At the r2SCAN+rVV10 level, a tetragonal P4mm KNbO3(001) ferroelectric capacitor with Rh(001) electrodes under short-circuit boundary conditions (16-cation-plane film, NbO2-terminated at the bottom and KO-terminated at the top, Rh (fcc) strained to the film in-plane lattice, sharp interfaces, single domain, polarization up, toward the top electrode) (remark: not checked against measurements; sensitive to the k-mesh; a band edge is near the Fermi level in r2SCAN+rVV10, so carriers may spill into the film) shows a D at the film center of 35.9 μC/cm2.